Calculated properties

NaLi4CuSb2 (R3m, no. 160) was studied in r2SCAN, where its mass density equals 4.23 g/cc, its energy relative to competing phases equals 48 meV/atom and its cohesive energy equals 2.60 eV per atom.
Within r2SCAN, Nb2O3 (P4/mmm, no. 123) is found to have a mass density of 5.55 g/cc, an energy relative to competing phases of 124 meV/atom, a cohesive energy of 6.74 eV per atom and a Fermi-level density of states of 0.17 per eV per atom.
Within r2SCAN, full-Heusler Co2FeGa is found to have a mass density of 8.86 g/cc, an energy relative to competing phases of -14 meV/atom, a cohesive energy of 4.49 eV per atom and a Fermi-level density of states of 0.34 per eV per atom.
Within r2SCAN, Ca3Al2Te2O12 (I41/acd, no. 142) is found to have a mass density of 4.29 g/cc, an energy relative to competing phases of 40 meV/atom and a cohesive energy of 5.21 eV per atom.
KBa3Hf3O8F3 (P4/nmm) (no spin) was studied in r²SCAN+rVV10, where its mass density equals 7.23 g/cc and its cohesive energy equals 6.68 eV per atom.
Within r2SCAN, Ge(CN2)2 (P-4n2, no. 118) is found to have a mass density of 2.20 g/cc, an energy relative to competing phases of 266 meV/atom and a cohesive energy of 5.24 eV per atom.
Zr2O3Te (Pcca, no. 54) was studied in r²SCAN+rVV10, where its mass density equals 6.43 g/cc and its cohesive energy equals 6.92 eV per atom.
Within r²SCAN+rVV10, ScMg2BTe (P4/mmm, no. 123) is found to have a mass density of 3.93 g/cc, an energy relative to competing phases of 349 meV/atom, a cohesive energy of 3.74 eV per atom and a Fermi-level density of states of 0.24 per eV per atom.
CuBSe2 (Pna21) was studied in r²SCAN+rVV10, where its mass density equals 5.75 g/cc and its cohesive energy equals 4.15 eV per atom.
Within r2SCAN, Ru3Pt (P-6m2) is found to have a mass density of 14.81 g/cc, an energy relative to competing phases of 22 meV/atom, a cohesive energy of 6.14 eV per atom and a Fermi-level density of states of 0.76 per eV per atom.
Dy2O2S (P63/mmc, no. 194) was studied in r2SCAN, where its mass density equals 7.87 g/cc and its energy relative to competing phases equals 12 meV/atom. In the lab, Dy2O2S (P-3m1) shows a density of 7.88 g/cm³ (X-ray).
MgTi36InSi16N18 (Amm2, no. 38) was studied in r2SCAN, where its mass density equals 4.76 g/cc, its energy relative to competing phases equals 81 meV/atom, its cohesive energy equals 5.92 eV per atom and its Fermi-level density of states equals 0.34 per eV per atom.